DFT (PBEsol) predicts that Ti₆CrSb₂ (space group No. 38) (ε = +2% along [001], all other strain components zero) has an average DOS within approximately ±0.2 eV of the Fermi level of 1.107 states/eV per atom, an E_strain of 3.250 meV/atom and a σ_uniaxial (tensile > 0) of 3.197 GPa.
vdW-DF-C09 predicts that Zr4NbC3N2 (space group R-3m) (remark: doubtful: it includes the strain energy of another functional's geometry) has a formation enthalpy of -1.5 eV atom⁻¹.
DFT-LDA predicts that Te2O2SeS (space group Pm) (-1% biaxial strain in the (001) plane) has a m_e* of 0.27 m_0.
HSEsol predicts that ZrRuCoGe (space group No. 216) has a computed band gap E_g of 0.0 eV.
DFT (PBEsol) gives Zr₅WZn₂ (space group No. 139) (keeping the Ti₅WZn₂ lattice) an average DOS within approximately ±0.2 eV of the Fermi level of 0.765 states/eV per atom, a Hill-averaged shear modulus G_H of 60.23 GPa, a VRH-averaged elastic modulus E of 166.4 GPa, an elastic modulus C11 of 376.2 GPa, an elastic modulus C12 of 183.4 GPa and an elastic modulus C13 of 200.6 GPa.
MACE-MPA-0 (machine-learned potential) predicts that MgHfO₃ (magnesium hafnate) (space group No. 99) (remark: doubtful: it relaxed to a cell whose proportions differ from the given one's by over 8%) has a volume of 15 Å³/atom.
r2SCAN meta-GGA gives Ta8Pt (space group I4/mmm) a lattice parameter a of 9.682 Å, a lattice parameter c of 3.392 Å, a volumetric mass density of 17.16 g/cm^3 and a mean nearest-neighbour distance of 2.838 Å.
DFT-LDA gives ScTa₂Sn₄ (space group No. 139) an average DOS within approximately ±0.2 eV of the Fermi level of 0.719 states/eV per atom.
rev-vdW-DF2 predicts that NbPt₂Ni (space group No. 139) has a volume of 15 Å³/atom.
DFT (PBEsol) predicts that chalcopyrite AgInSe2 (space group I-42d) (+2.4% uniaxial strain along [001], other dimensions held) has an optical reflectance for 589 nm light of 31.47 %, a 589 nm refractive index of 2.922, an absorption index k at 589 nm of 1.293, a 193 nm refractive index of 1.664 and an absorption index k at 193 nm of 1.863. When unstrained AgInSe2 (chalcopyrite, I-42d) is measured, the refractive index is 2.62 (at 10600 nm).
N12 predicts that Cu₃S₂Se (space group No. 160) has an average DOS within approximately ±0.2 eV of the Fermi level of 0.810 states/eV per atom, a Hill-averaged shear modulus G_H of 14.73 GPa, a VRH-averaged elastic modulus E of 41.74 GPa, an elastic modulus C11 of 94.86 GPa, an elastic modulus C12 of 73.34 GPa and an elastic modulus C13 of 71.29 GPa.
DFT (PBEsol) gives Hg₂MgZnSe₄ (space group No. 40) a volume of 26 Å³/atom.